DFT results

| Formula | System | Method | Remark | Transition level above valence band of Si0.25Ge0.75 (0/-1) [eV] | Transition level above valence band of Si0.25Ge0.75 (0/-2) [eV] | Transition level above valence band of Si0.25Ge0.75 (-1/-2) [eV] |
|---|---|---|---|---|---|---|
| regular Si-Si bond with added NH near the interface of SiO2 on relaxed Si0.25Ge0.75(001) | within Si0.25Ge0.75, 0.7 Å from interface no. 2 | HISS | one site in one model; one charge is only metastable; a lower structure may be missing; its rebonding leaves an atom further out short of a bond; the same calculation in HSE06 missed its lab check | 2.64 | 1.96 | 1.28 |